Computed values

## orthorhombic Ni5CoFe4Mn2 [Pmm2, orthorhombic], under uniaxial strain of -0.5% in the [010] direction
GGA-PBEsol results
cell volume per atom: 10.6 A^3/atom

## B2 ZnLu
GGA-PBEsol results
crystal density: 9.850 g cm⁻³
mean distance to the closest neighbouring atom: 2.975 Å
cell length a: 3.435 Å
mean bond length between the Lu site and its 8 nearest neighbours: 2.975 Å
lab value: a = 3.491 Å (CsCl type, 298 K)

## PbZnS2 [P4/mmm]
MACE-MPA-0 (machine-learned potential) results
ΔH_f: -0.31 eV atom⁻¹

## hexagonal GaTi6Si [P-6m2, hexagonal]
r²SCAN results
ΔH_f: -0.42 eV atom⁻¹

## YCuGa [C2/m]
SevenNet-0 (machine-learned potential) results
Hill-averaged shear modulus G_H: 18.05 GPa
Young's modulus E in the Hill approximation: 50.02 GPa
VRH Poisson's ratio: 0.386
v_L (polycrystal): 3.894 km/s
v_t (polycrystal): 1.680 km/s
elastic-constant Debye temperature T_D: 210.9 K

## monoclinic Sn2CdPbSe4 [P2/m, monoclinic]
r²SCAN results
mean bond length between the Se site and its 6 nearest neighbours: 2.994 Å

## TaSn3SSe7 [P3m1]
rVV10 results
density of states N(E) averaged over approximately E_F ± 0.4 eV: 0.262 states/eV per atom
Hill-averaged shear modulus G_H: 19.40 GPa
Young's modulus E in the Hill approximation: 49.42 GPa
second-order elastic constant C11: 102.2 GPa
second-order elastic constant C12: 31.13 GPa
second-order elastic constant C13: 16.53 GPa

## cristobalite-like GeSe2 [I-42d, tetragonal]
r²SCAN results
Hill-averaged shear modulus G_H: 12.96 GPa
Young's modulus E in the Hill approximation: 31.88 GPa
second-order elastic constant C11: 37.50 GPa
second-order elastic constant C12: -0.85 GPa
second-order elastic constant C13: 20.67 GPa
lab value: GeSe2 (amorphous): shear modulus = 11 GPa, Young's modulus = 27.5 GPa

## cubic Cr3Ge [Fm-3m, cubic]
r²SCAN-L results
remark: doubtful: it includes the strain energy of another functional's geometry
ΔH_f: 0.06 eV atom⁻¹

## orthorhombic Ta2Sr2O7 [Cmc21, orthorhombic], +2% (001) biaxial strain
r²SCAN results
E_strain: 9.460 meV/atom
average in-plane normal stress (+ tensile, − compressive): 5.542 GPa

## SnTiTe4 [P2/m]
rev-vdW-DF2 results
cell volume per atom: 29.8 A^3/atom

## monoclinic H2CdF4 [C2/m, monoclinic], at 7.5 gigapascals
GGA-PBEsol results
m_e*: 0.47 m_0

## alpha-MoB2 [P6/mmm, hexagonal], under uniaxial strain of +1% in the [1-100] direction
HSE results
theoretical E_gap: 0.00 eV
lab value: unstrained MoB2 (hexagonal, P6/mmm): band gap = 0 eV (metallic, no gap)

## cubic MgBa2SeO6 [Fm-3m, cubic]
r²SCAN results
ΔH_f: -2.29 eV atom⁻¹

## 6R-TaSe2, under uniaxial strain of +1% in the [11-20] direction
r²SCAN+D3(BJ) results
density of states N(E) averaged over approximately E_F ± 0.2 eV: 0.604 states/eV per atom
E_strain: 1.001 meV/atom
uniaxial stress σ (positive in tension): 1.430 GPa

## rhombohedral CdSb2S4 [R-3m, rhombohedral]
vdW-DF-C09 results
theoretical E_gap: 0.59 eV